Calculated properties

When an O atom (bonded to 3 In and 1 Ga at 1.88 to 2.44 Å) in InGaZnO4 in a low-density amorphous state at 5.53 g/cm³ (defect-free, quenched sample 1) is calculated with HSE06 on r2SCAN geometries (remark: such values missed their lab check; a learned potential made the glass), the quadrupole coupling C_Q of ¹⁷O is 3.34 MHz.
When an O atom (bonded to 3 In at 2.04 to 2.09 Å) in amorphous oxide with a metal composition of In:Ga:Zn = 10:1:1 (defect-free, quenched sample 4) is calculated with r²SCAN (remark: such values missed their lab check; a learned potential made the glass; the sign means little, as η is near 1), the quadrupole coupling C_Q of ¹⁷O is 2.06 MHz and the field-gradient asymmetry η is 0.95.
When an O atom (bonded to 1 Ga and 2 Zn; 2.47 Å from the defect) at an O vacancy holding two H (charge 0; as two H on metals; the missing O was bonded to 1 In, 1 Ga and 2 Zn; nearest metals Ga at 1.8 Å, Zn at 1.8 Å, Zn at 2.5 Å, In at 2.9 Å and Zn at 3.5 Å) in amorphous In-Ga-Zn oxide (In:Ga:Zn = 1:3:6) is calculated with LAK on r2SCAN geometries (remark: such values missed their lab check; a learned potential made the glass; includes a lasting rearrangement of the glass), the quadrupole coupling C_Q of ¹⁷O is 5.19 MHz.